Calculated properties

## Ni₂CaP₂ (No. 139)
MACE-MPA-0 (machine-learned potential) results
cell volume per atom: 14 Å³/atom